crystal	symmetry	case	experimental value	theory	remark	result
B2 cobalt monosilicide	-	-	-	DFT-r2SCAN	-	density of states within about 0.2 eV of the Fermi energy 0.318 states/eV per atom; average Fermi velocity 3.672 10⁵ m/s; spin polarisation near the Fermi level -41.43 %; largest atomic spin magnetic moment 0.944 μ_B; relative energy vs. the P213 polymorph 152.8 meV/atom
hafnium nitride	P6_3mc, #186	-	HfN (Fm-3m): shear modulus 141 GPa (isotropic average), Young's modulus 420 GPa (ceramic, 298 K, 5% porosity); HfN (cubic, Fm-3m): Poisson's ratio 0.25	DFT (LDA)	-	density of states within about 0.2 eV of the Fermi energy 0.699 states/eV per atom; average Fermi velocity 3.864 10⁵ m/s; Voigt–Reuss–Hill shear modulus 37.94 GPa; aggregate Young's modulus Y (VRH) 107.3 GPa; polycrystalline Poisson's ratio ν (Hill average) 0.414; v_L (polycrystal) 4.782 km/s
IrCoAl4	P4/mmm, #123	-	-	DFT-PBE	-	density of states within about 0.2 eV of the Fermi energy 0.383 states/eV per atom
NbSbI	P3m1, #156	-	-	DFT-PBEsol	-	density of states within about 0.2 eV of the Fermi energy 0.876 states/eV per atom; average Fermi velocity 3.375 10⁵ m/s
Mg3Cd	Pm-3m, #221	+2.4% strain along the [001] axis, no transverse cell relaxation	-	SCAN	-	density of states within about 0.2 eV of the Fermi energy 0.395 states/eV per atom; average Fermi velocity 10.54 10⁵ m/s
L10 ZnPd	-	lattice fixed to that of FePd	-	DFT-PBE	-	density of states within about 0.2 eV of the Fermi energy 0.281 states/eV per atom; average Fermi velocity 9.758 10⁵ m/s; polarization-averaged intraband plasma energy 7.596 eV; bare in-plane plasma frequency ω_p,ab 6.708 eV; intraband plasma energy for polarisation parallel to the c axis 9.117 eV; mean ρ_0 × λ over crystal directions 9.197 10⁻¹⁶ Ω m²
ZrTaN2	P-6m2, #187	-	-	WC	-	density of states within about 0.2 eV of the Fermi energy 0.446 states/eV per atom; average Fermi velocity 6.237 10⁵ m/s
MoTaSe4	P-6m2, #187	-	-	rev-vdW-DF2	-	density of states within about 0.2 eV of the Fermi energy 0.441 states/eV per atom
InVP2Cl2	P-6m2, #187	-	-	vdW-DF-cx	-	density of states within about 0.2 eV of the Fermi energy 0.732 states/eV per atom
BaNi2As2	C2/m	+1.6% biaxial strain in the (001) plane, other dimensions held	-	WC	-	density of states within about 0.2 eV of the Fermi energy 0.692 states/eV per atom
MnPtTe2	Imm2	+1.2% biaxial strain in the (001) plane	-	DFT-PBE	-	density of states within about 0.2 eV of the Fermi energy 0.564 states/eV per atom; spin polarisation near the Fermi level -8.74 %; largest atomic spin magnetic moment 3.823 μ_B
MgZrInC	P-6m2	-	-	rev-vdW-DF2	-	density of states within about 0.2 eV of the Fermi energy 0.322 states/eV per atom
PtAu	R-3m, #166	-	-	DFT-r2SCAN	-	density of states within about 0.2 eV of the Fermi energy 0.529 states/eV per atom; average Fermi velocity 6.983 10⁵ m/s
SnBiBr	P3m1, #156	at 1 GPa	-	TPSS	-	density of states within about 0.2 eV of the Fermi energy 0.415 states/eV per atom; average Fermi velocity 8.253 10⁵ m/s
VNiSi	F-43m, #216	lattice fixed to that of TaNiSi	-	DFT-PBE	-	density of states within about 0.2 eV of the Fermi energy 1.406 states/eV per atom; average Fermi velocity 1.121 10⁵ m/s; spin polarisation near the Fermi level 91.62 %; Voigt–Reuss–Hill shear modulus 56.88 GPa; aggregate Young's modulus Y (VRH) 144.1 GPa; single-crystal elastic constant C11 157.2 GPa
PdCu3InBi	P-6m2, #187	at 4 GPa	-	DFT-r2SCAN	doubtful	density of states within about 0.2 eV of the Fermi energy 0.313 states/eV per atom
NiAgIn	P63/mmc	-	-	DFT-PBEsol	-	density of states within about 0.2 eV of the Fermi energy 0.500 states/eV per atom
ZrZn3	I4/mmm	-	-	DFT-PBEsol	-	density of states within about 0.2 eV of the Fermi energy 0.360 states/eV per atom
TaSiC2	P3m1	-	-	TPSS	-	density of states within about 0.2 eV of the Fermi energy 0.211 states/eV per atom
Ag2Cu3Se4	P-43m	+1.6% biaxial strain in the (001) plane	-	DFT-PBEsol	doubtful	density of states within about 0.2 eV of the Fermi energy 0.731 states/eV per atom
LiNi2Tl	P6_3/mmc, #194	-	-	DFT-PBEsol	-	density of states within about 0.2 eV of the Fermi energy 0.611 states/eV per atom
In3Al2N2Sb3	Imm2	-	-	DFT-PBE	-	density of states within about 0.2 eV of the Fermi energy 0.165 states/eV per atom
YAg3B	Pm-3m, #221	-	-	DFT (LDA)	-	density of states within about 0.2 eV of the Fermi energy 0.391 states/eV per atom
VMoTe4	-	2D sheet	-	BLYP	-	density of states within about 0.2 eV of the Fermi energy 0.492 states/eV per atom
RbNb2O5	Cmmm, #65	(001) biaxial strain, ε = -2.25%	-	DFT-PBEsol	-	density of states within about 0.2 eV of the Fermi energy 0.183 states/eV per atom; strain energy per atom 20.03 meV/atom; average in-plane stress (tensile positive) -11.59 GPa
CeTe3	-	sheet	-	MS2	doubtful	density of states within about 0.2 eV of the Fermi energy 1.312 states/eV per atom; spin polarisation near the Fermi level 81.69 %
TiWNi4	C2/m, #12	(010) biaxial strain, ε = +2%	-	DFT-PBE	-	density of states within about 0.2 eV of the Fermi energy 0.722 states/eV per atom; strain energy per atom 8.808 meV/atom; average in-plane stress (tensile positive) 5.630 GPa
titanium digermanide	I4/mmm, #139	-	-	DFT-PBEsol	-	density of states within about 0.2 eV of the Fermi energy 0.647 states/eV per atom; average Fermi velocity 4.442 10⁵ m/s; polarization-averaged intraband plasma energy 5.184 eV; bare in-plane plasma frequency ω_p,ab 5.899 eV; intraband plasma energy for polarisation parallel to the c axis 3.321 eV; mean ρ_0 × λ over crystal directions 10.66 10⁻¹⁶ Ω m²
Au2SbCl	R3m	-	-	DFT-PBEsol	-	density of states within about 0.2 eV of the Fermi energy 0.265 states/eV per atom; average Fermi velocity 6.756 10⁵ m/s
B2 ZrRu	Pm-3m, #221	-	-	DFT-r2SCAN	-	density of states within about 0.2 eV of the Fermi energy 0.260 states/eV per atom
TiMoCoAl	Pmmm, #47	(010) biaxial strain, ε = +3%	-	WC	-	density of states within about 0.2 eV of the Fermi energy 1.093 states/eV per atom; average Fermi velocity 3.023 10⁵ m/s; strain energy per atom 20.85 meV/atom; average in-plane stress (tensile positive) 7.849 GPa
A15 V3Co	-	(001) biaxial strain, ε = +0.8%	-	DFT-PBE	doubtful	density of states within about 0.2 eV of the Fermi energy 0.776 states/eV per atom